Computed values

[r2SCAN+rVV10] CaNiIn₄ [Cmcm]: width of the hyperbolic range of photon energy = 0.00 eV, chroma C* = 3, lightness L* = 84, redness a* = 1, yellowness b* = 2, least plasma energy over polarisations = 4.22 eV
[r²SCAN] Mg₂Ni₃Zn [P6₃/mmc]: width of the hyperbolic range of photon energy = 0.00 eV, chroma C* = 16, lightness L* = 82, redness a* = 1, yellowness b* = 16, least plasma energy over polarisations = 3.70 eV
[r2SCAN+rVV10] Sc3Zr2Sb3 [P63/mcm]: width of the hyperbolic range of photon energy = 0.00 eV, chroma C* = 4, lightness L* = 71, redness a* = -1, yellowness b* = 4, least plasma energy over polarisations = 2.58 eV
[r²SCAN] ThAl [Cmcm]: width of the hyperbolic range of photon energy = 0.00 eV, chroma C* = 3, lightness L* = 83, redness a* = 0.00, yellowness b* = -3, least plasma energy over polarisations = 2.14 eV
[r²SCAN] Li₂Sr₂Mg₁₅ [R3̄m]: width of the hyperbolic range of photon energy = 0.00 eV, chroma C* = 1, lightness L* = 91.2, redness a* = -1, yellowness b* = 0.0, least plasma energy over polarisations = 3.74 eV
[r2SCAN+rVV10] parkerite-type Ni₃Bi₂Se₂: width of the hyperbolic range of photon energy = 0.00 eV, chroma C* = 1, lightness L* = 77, redness a* = 1, yellowness b* = 1, least plasma energy over polarisations = 3.17 eV
[r²SCAN] Sc₄BS₃ [Cmmm]: width of the hyperbolic range of photon energy = 0.00 eV, chroma C* = 8, lightness L* = 65, redness a* = 2, yellowness b* = 8, least plasma energy over polarisations = 3.57 eV
[r²SCAN] ScCu2Al [Fm-3m]: width of the hyperbolic range of photon energy = 0.00 eV, chroma C* = 19, lightness L* = 76, redness a* = 5, yellowness b* = 19, least plasma energy over polarisations = 5.14 eV
[r²SCAN] Os3Si7 [Im-3m]: width of the hyperbolic range of photon energy = 0.00 eV, chroma C* = 6, lightness L* = 58.3, redness a* = 4, yellowness b* = -5, least plasma energy over polarisations = 2.47 eV
[r2SCAN+rVV10] AsTe [Fm3̄m]: width of the hyperbolic range of photon energy = 0.00 eV, chroma C* = 1, lightness L* = 97.6, redness a* = 1, yellowness b* = 0.0, least plasma energy over polarisations = 11.31 eV
[r²SCAN] ScPdBC [P4/nmm]: width of the hyperbolic range of photon energy = 0.00 eV, chroma C* = 5, lightness L* = 69, redness a* = 1, yellowness b* = -4, least plasma energy over polarisations = 3.01 eV
[r²SCAN] Hf₅Si₃N [P6₃/mcm]: width of the hyperbolic range of photon energy = 0.00 eV, chroma C* = 0.0, lightness L* = 74, redness a* = 0.00, yellowness b* = 0.0, least plasma energy over polarisations = 2.40 eV